First-principles data

## orthorhombic FeCoPtNi (space group Pmmm)
PET-OMat-S (machine-learned potential) results
ΔH_f: -0.15 eV atom⁻¹

## normal spinel magnesium orthostannate (space group Fd-3m)
DFT-LDA results
ΔH_f: -2.43 eV atom⁻¹

## Ga6Te3SeS2, sheet
GGA-PBEsol results
remark: doubtful: it includes the strain energy of another functional's geometry
ΔH_f: -0.39 eV atom⁻¹

## tetragonal NaAgCl2 (space group P4/mmm)
DFT-LDA results
remark: doubtful: it includes the strain energy of another functional's geometry
ΔH_f: -1.28 eV atom⁻¹

## FeSi-type ruthenium monosilicide
AM05 results
remark: doubtful: it includes the strain energy of another functional's geometry
ΔH_f: -0.73 eV atom⁻¹
experimental value: RuSi (phase not stated): formation enthalpy = -67 kJ/mol (298 K)

## tetragonal VTaO4 (space group I41md)
GGA-PBE results
remark: doubtful: it includes the strain energy of another functional's geometry
ΔH_f: -2.68 eV atom⁻¹

## tetragonal HfTi2N3 (space group I4/mmm)
PET-OMat-S (machine-learned potential) results
ΔH_f: -1.78 eV atom⁻¹

## trigonal BaAg2S2 (space group P-3m1)
GGA-PBEsol results
remark: doubtful: it includes the strain energy of another functional's geometry
ΔH_f: -0.88 eV atom⁻¹

## rhombohedral Ca2P (space group R-3m)
GGA-PBEsol results
ΔH_f: -0.86 eV atom⁻¹

## orthorhombic LuLaTe6 (space group Amm2), two-dimensional (2D) nanosheet, 1 layer
PBE+D3(BJ) results
ΔH_f: -0.89 eV atom⁻¹

## rhombohedral Lu2ScAlO6 (space group R3)
MACE-MPA-0 (machine-learned potential) results
ΔH_f: -3.55 eV atom⁻¹

## monoclinic AlTaO4 (aluminum tantalate) (space group C2/m)
RPBE results
remark: doubtful: it includes the strain energy of another functional's geometry
ΔH_f: -2.77 eV atom⁻¹

## triclinic ordered ZnSn0.25Ge0.25Si0.5N2 (space group P1)
DFT-LDA results
remark: doubtful: it includes the strain energy of another functional's geometry
ΔH_f: -0.70 eV atom⁻¹

## orthorhombic Ga3As2N (space group Cmc21)
r2SCAN+rVV10 results
remark: doubtful: it includes the strain energy of another functional's geometry
ΔH_f: -0.41 eV atom⁻¹

## monoclinic ordered PtS0.5SeTe0.5 (space group Pm)
r2SCAN+rVV10 results
remark: doubtful: it includes the strain energy of another functional's geometry
ΔH_f: -0.42 eV atom⁻¹

## tetragonal ordered Si0.5Ge2.5N4 (space group I-4)
GGA-PBEsol results
ΔH_f: -0.28 eV atom⁻¹

## 4H-silicon carbide
GGA-PBEsol results
ΔH_f: -0.27 eV atom⁻¹
experimental value: formation enthalpy = -66.6 kJ/mol (4H)

## rhombohedral Tl3AsS3 (space group R3m)
PET-OMat-S (machine-learned potential) results
ΔH_f: -0.32 eV atom⁻¹

## HfSiO4 (space group I41/amd)
MACE-MPA-0 (machine-learned potential) results
ΔH_f: -3.37 eV atom⁻¹
experimental value: formation enthalpy = -2050.6 kJ/mol (hafnon (zircon structure), 298 K, drop solution calorimetry)

## monoclinic Sn4Ge3 (space group C2/m)
GGA-PBE results
ΔH_f: 0.19 eV atom⁻¹

## monoclinic ordered Bi2S1.5Se1.5 (space group Pm), two-dimensional (2D) nanosheet, 1 layer
PET-OMat-S (machine-learned potential) results
remark: doubtful: it includes the strain energy of another functional's geometry
ΔH_f: -0.32 eV atom⁻¹

## triclinic GaBAl6P8 (space group P1)
PET-OMat-S (machine-learned potential) results
ΔH_f: -0.50 eV atom⁻¹

## orthorhombic ordered W0.25Mo0.75O3 (space group Amm2), two-dimensional (2D) nanosheet, 1 layer
rev-vdW-DF2 results
ΔH_f: -2.07 eV atom⁻¹

## cubic CsRbKScH6 (space group F-43m)
MACE-MPA-0 (machine-learned potential) results
ΔH_f: -0.34 eV atom⁻¹

## trigonal AgCuI2 (space group P3m1)
r²SCAN results
ΔH_f: -0.35 eV atom⁻¹

## monoclinic ordered Hf0.5Ti0.5SSe (space group Pm), two-dimensional (2D) nanosheet, 1 layer
PET-OMAD-S (machine-learned potential) results
remark: doubtful: it includes the strain energy of another functional's geometry
ΔH_f: -1.33 eV atom⁻¹

## PtIr3Ge2Si2 (space group Pm)
MACE-MPA-0 (machine-learned potential) results
ΔH_f: -0.53 eV atom⁻¹

## ScSbSe2Te (space group R3m)
vdW-DF-cx results
remark: doubtful: it includes the strain energy of another functional's geometry
ΔH_f: -0.89 eV atom⁻¹

## monoclinic Si2GeC (space group Cm)
r²SCAN results
remark: doubtful: it includes the strain energy of another functional's geometry
ΔH_f: 0.30 eV atom⁻¹

## HfSnO4 (space group P21/m)
revTPSS results
remark: doubtful: it includes the strain energy of another functional's geometry
ΔH_f: -2.54 eV atom⁻¹

## Hg6MgZnS6Se2 (space group Cm)
GGA-PBEsol results
ΔH_f: -0.38 eV atom⁻¹

## Sc3In2AlN6 (space group C2/m)
PET-MAD-S 1.6 (machine-learned potential) results
ΔH_f: -1.28 eV atom⁻¹